DFT results

Task: estimate the DFT (PBEsol) result for Ni₅SiP (P4/mmm) (remark: without LO-TO splitting).
Answer: highest Γ-point phonon frequency 405 cm⁻¹

Q: What does PET-OMat-S (machine-learned potential) give for Y₃ZnN (Pmmm) (using the MgY₃N cell parameters) (remark: without LO-TO splitting)?
A: The highest Γ-point phonon frequency is 346 cm⁻¹.

Q: What does r2SCAN meta-GGA give for Rh₅Ag₂ (I4/mmm) (uniaxially strained by +2% along [001]) (remark: without LO-TO splitting)?
A: The highest Γ-point phonon frequency is 226 cm⁻¹.

Task: estimate the HSE06 hybrid DFT result for Al₂CuAsTe₂ (I4̄m2) (remark: without LO-TO splitting).
Answer: highest Γ-point phonon frequency 374 cm⁻¹

Q: What does r2SCAN meta-GGA give for Cd₂PbTe₃ (Cc) (remark: without LO-TO splitting)?
A: The highest Γ-point phonon frequency is 145 cm⁻¹.

Q: What does DFT (PBEsol) give for delta-Ni₃Nb (+0.8% equibiaxial strain in (010)) (remark: without LO-TO splitting)?
A: The highest Γ-point phonon frequency is 267 cm⁻¹.

Q: What does DFT-LDA give for In₂B₂P₃As (P4̄m2) (remark: without LO-TO splitting)?
A: The highest Γ-point phonon frequency is 631 cm⁻¹.

Task: estimate the DFT (PBEsol) result for GaYRb₂Br₆ (R3̄) (using the Rb₂ScGaBr₆ cell parameters) (remark: without LO-TO splitting).
Answer: highest Γ-point phonon frequency 195 cm⁻¹